With PBEsol on rescaled r2SCAN geometries, we obtain for a suspended (110)-oriented film, 0.63 nm in thickness, of ruthenium monoaluminide [Pm-3m] (3-atomic-layer slab, ordered F adsorption on the top side at a coverage of 7.9 × 10¹⁴ atoms/cm²) (remark: this method missed its lab check on elements' work functions) a (Φ_top + Φ_bottom)/2 of 4.98 eV.
Calculations on germanium on the silicon site (Ge(Si)) in beta-trisilicon tetranitride [P6_3/m] (neutral defect, directionally averaged) with r2SCAN + T-matrix and Boltzmann transport (remark: this method missed its lab check; this method makes the pure crystal's conductivity far too high; a defect's relative effect may be much too large) yield a critical defect concentration for a 10% drop in κL at 300 K of 7.4e+18 cm⁻³ and a critical defect concentration for a 50% drop in κL at 300 K of 1.2e+20 cm⁻³.
With PBE0-D3(BJ), we obtain for the gas-phase reaction SiI2(CH3)2 → C2H6 + SiI2 (remark: not checked against measurements) an enthalpy of reaction at 298 K of 204.5 kJ mol⁻¹ and a ΔS_rxn (298 K, 1 bar) of 151 J/(mol K).
Calculations on an O atom (bonded to 1 In, 1 Ga and 1 Zn at 1.80 to 2.02 Å) in underdense amorphous InGaZnO4 of density 4.75 g/cm³ (defect-free, melt-quenched sample 5) with HSE06 on r2SCAN geometries (remark: such values missed their lab check; a learned potential made the glass) yield an electric quadrupole coupling constant C_Q of the O-17 nucleus of 4.70 MHz.
With GGA-PBEsol, we obtain for aluminium [Fm-3m] (relaxed [111] tensile loading at a fixed hydrostatic pressure of −2 GPa, stress and strain measured from equilibrium at that pressure) (remark: past the first instability in r2SCAN) a true stress σ at a tensile strain of 17.5% of 8.78 GPa, a true stress σ at a tensile strain of 20% of 9.24 GPa, a true stress σ at a tensile strain of 22.5% of 9.55 GPa, a true stress σ at a tensile strain of 25% of 9.75 GPa, a true stress σ at a tensile strain of 27.5% of 9.85 GPa and a true stress σ at a tensile strain of 30% of 9.85 GPa.
Calculations on the reaction Ru(Cp)* → Ru(cyclo[CCHCHCHCH])* + H* on Ru(0001) precovered with 3.9 O per nm² (slab cell with a surface area of 1.02 nm²) with optB88-vdW//rev-vdW-DF2 (remark: this method puts whole depositions too far uphill) yield a ΔE_rxn (species adsorbed separately) of 0.72 eV.
Calculations on an O atom (bonded to 1 In, 1 Ga and 2 Zn; 3.20 Å from the defect) at an O vacancy holding one H (charge +1; as H on metal; the missing O was bonded to 1 In, 1 Ga and 1 Zn; nearest metals In at 1.8 Å, Zn at 2.5 Å, Ga at 2.6 Å, In at 3.2 Å and Zn at 3.4 Å) in amorphous In-Ga-Zn oxide (In:Ga:Zn = 1:1:4) with LAK on r2SCAN geometries (remark: such values missed their lab check; a learned potential made the glass) yield an electric quadrupole coupling constant C_Q of the O-17 nucleus of 2.09 MHz.
Calculations on an unsupported (-101) nanosheet comprising 7 cationic layers of m-HfO2 (P21/c) (clean surface) with r2SCAN+rVV10 (remark: this method missed its lab check) yield a surface relaxation of the metal-layer spacing d_1,2 compared with the bulk crystal (first layer outermost, mean of both surfaces) of -9.4 %, a surface relaxation of the metal-layer spacing d_2,3 compared with the bulk crystal (first layer outermost, mean of both surfaces) of -1.2 % and a surface relaxation of the metal-layer spacing d_3,4 compared with the bulk crystal (first layer outermost, mean of both surfaces) of 0.2 %.
With PBE0-D3(BJ)//ωB97X-D3(BJ), we obtain for the reaction BCl(NH2)2(g) + e⁻ → BCl(NH2)⁻(g) + NH2(g) (remark: not checked against measurements) a minimum energy thermochemically required for the reaction at 0 K of 4.87 eV.
With r²SCAN, we obtain for arsenic on the oxygen site (As(O)) in cubic yttrium sesquioxide [Ia-3] a dNN(As–O) at q = +5 of 1.78 Å, an off-center displacement of As (charge state +5) of 2.23 Å, a dNN(As–O) at q = +3 of 1.85 Å, an off-center displacement of As (charge state +3) of 2.19 Å, a dNN(As–O) at q = +1 of 1.92 Å and an off-center displacement of As (charge state +1) of 1.36 Å.
Calculations on the gas-phase reaction SiCl2(thf) → SiCl2 + THF (thf: tetrahydrofuran) with PBE0-D3(BJ) yield a r(Si-O), leaving ligand, reactant geometry of 1.972 Å, a summed Wiberg-Mayer bond order to the departing ligand of 0.43, a relaxed force constant (1/compliance constant) of the scissile bond of 74 N/m, a q_Bader(leaving ligand) in the reactant of 0.00 e and a vertical electronic dissociation energy (unrelaxed fragments) of 98 kJ mol⁻¹.
Calculations on electron-impact ion-pair formation from gas-phase CF3CH2CF3 yielding rearranged CF3CH2⁺ and the CF3⁻ anion (parent molecule: 1,1,1,3,3,3-hexafluoropropane) with B2GP-PLYP-D3(BJ)//ωB97X-D3(BJ) (remark: not checked against measurements) yield a minimum energy thermochemically required for the reaction at 0 K of 11.39 eV.